First-principles data

Within HSE06 hybrid DFT, RbLiZrF6 (space group P312) (remark: doubtful) is found to have a conduction-band effective mass of 5.53 m₀.